LiSn2Cl5 in P1, +3% biaxial strain in the (001) plane | PBEsol | reciprocal of the direction-averaged inverse hole effective mass 1.085 m_0 | strain energy per atom 1.333 meV atom⁻¹ | half-trace of the in-plane stress tensor (compression negative) 0.367 GPa
Ti3W3CN5 in P3m1, #156 | HSE06 (remark: doubtful: it includes the strain energy of another functional's geometry) | formation energy -0.8 eV atom⁻¹
Magnéli phase Ti9O17 | WC | average DOS within approximately ±0.4 eV of the Fermi level 0.507 states/eV per atom
Pb4GeSe2Te3 in I4mm, on the lattice of Pb4SnSe2Te3 | HSE06 | calculated E_g^dir 1.149 eV
Sr2SiO4 (strontium orthosilicate) in I4/mmm, #139 | RPA@r2SCAN (remark: doubtful: it includes the strain energy of another functional's geometry) | formation energy -3.1 eV atom⁻¹ [experiment: Sr2SiO4 (phase not stated): formation enthalpy = -2304.5 kJ/mol (298 K)]
Zr6FeBi2 in P-62m, #189 | r2SCAN-L | volume 22 A^3/atom
C15 ZrCo2 in Fd-3m, +1% biaxial strain in the (001) plane | HSE12 | calculated electronic band gap 0.0 eV
CsTlRuF6 in F-43m, #216 | PBEsol | magnetic moment per atom 0.2 μ_B/atom
Se3S2 in Cc | vdW-DF-cx | reciprocal of the direction-averaged inverse hole effective mass 1.421 m_0
Sr3Al in P4/mmm, #123 | HSE06 | lowest q = 0 optical phonon frequency ν_opt (minus sign if imaginary) 55.61 cm-1
As4Te3 in R-3m, -1.6% biaxial strain in the (0001) plane | r²SCAN (remark: doubtful) | average DOS within approximately ±0.2 eV of the Fermi level 0.118 states/eV per atom
PdAl2 in Fm-3m, #225, -1.5% biaxial (110) strain at constant perpendicular cell length | PBEsol | calculated electronic band gap 0.0 eV